Simulation summary

We ran r2SCAN+rVV10 on the reaction HfCl4 → HfCl3* + Cl* on Mo (110), bare (A = 1.12 nm² per cell) (remark: an unconfirmed saddle) and found that its d_TS(Hf–Cl) of the bond cleaved in the reaction is 3.17 Å and its lower limit on the imaginary-mode wavenumber at the TS is 25 cm⁻¹.